With LAK on r2SCAN geometries, we obtain for diamond (Fd-3m) with Si_C defects at a concentration of 5.5×10²¹ cm⁻³ (site fraction 3.12%) (periodic neutral impurities, r2SCAN lattice of the undoped host, spin-orbit coupling neglected) (remark: not checked against measurements) a conduction-band velocity normalised to the undoped value, after correction for supercell folding, at the energy to which one electron per dopant would fill the band of 0.98, a spectral weight of the unfolded conduction band at the level corresponding to one electron per dopant of 90 %, a Si-derived fraction of the conduction band (CB) at the nominal Fermi level for one electron per impurity of 8.8 % and a projection of the pristine host conduction band onto the atom the dopant replaces, at the Fermi energy assuming one electron per dopant of 3.1 %.
Calculations on α-Ga2O3:F (R-3c) with 1.04% of O replaced by F (6.5 × 10^20 cm^-3) (periodic neutral impurities, r2SCAN lattice of the undoped host, spin-orbit coupling neglected) with r²SCAN (remark: not checked against measurements) yield a doped-to-undoped band velocity ratio at the Fermi surface, corrected for supercell band folding of 1, a Fermi-surface spectral weight of the unfolded band of 99 %, a site-projected band weight on F (Fermi surface) of 0.4 % and a replaced-atom character of the undoped band at the Fermi surface of 0.5 %.
With TASK on r2SCAN geometries, we obtain for GaN (P63mc) with Sb on 1.39% of the N sites (6.1×10²⁰ cm⁻³) (periodic array of neutral dopants, at the undoped r2SCAN lattice, no spin-orbit coupling) (remark: not checked against measurements) a conduction-band velocity normalised to the undoped value, after correction for supercell folding, at the energy to which one electron per dopant would fill the band of 0.99, a spectral weight of the unfolded conduction band at the level corresponding to one electron per dopant of 95 %, a Sb-derived fraction of the conduction band (CB) at the nominal Fermi level for one electron per impurity of 0.6 % and a projection of the pristine host conduction band onto the atom the dopant replaces, at the Fermi energy assuming one electron per dopant of 0.9 %.
Calculations on InP (F-43m) with Ga on 1.56% of the In sites (3.1×10²⁰ cm⁻³) (periodic array of neutral dopants, at the undoped r2SCAN+rVV10 lattice, no spin-orbit coupling) with r²SCAN (remark: not checked against measurements) yield a conduction-band velocity normalised to the undoped value, after correction for supercell folding, at the energy to which one electron per dopant would fill the band of 1, a spectral weight of the unfolded conduction band at the level corresponding to one electron per dopant of 99 %, a Ga-derived fraction of the conduction band (CB) at the nominal Fermi level for one electron per impurity of 1.8 % and a projection of the pristine host conduction band onto the atom the dopant replaces, at the Fermi energy assuming one electron per dopant of 0.9 %.
Calculations on BAs (F-43m) with Zn on 1.56% of the B sites (5.7×10²⁰ cm⁻³) (periodic array of neutral dopants, at the undoped r2SCAN lattice, no spin-orbit coupling) with r²SCAN (remark: not checked against measurements) yield a doped-to-undoped band velocity ratio at the Fermi surface, corrected for supercell band folding of 0.90, a Fermi-surface spectral weight of the unfolded band of 74 %, a site-projected band weight on Zn (Fermi surface) of 5.7 % and a replaced-atom character of the undoped band at the Fermi surface of 0.7 %.